First-principles data

| Compound | Case | Method | Transition-state Bader charge of the reacting Cu atom [e] | Transition-state Bader charge of the reacting Cl atom [e] | Transition-state Bader charge of the reacting Mo atom [e] | Transition-state Bader charge of the reacting C atom [e] |
|---|---|---|---|---|---|---|
| c(2×2)-Cl phase on Cu(100), half a monolayer in the fourfold hollow sites | reaction Mo(CO)6 → Mo(CO)5* + CO* (and then CO leaves to the gas), 1.01 nm² periodic slab model | r²SCAN+rVV10 | 0.25 | -0.57 | 1.40 | 1.15 |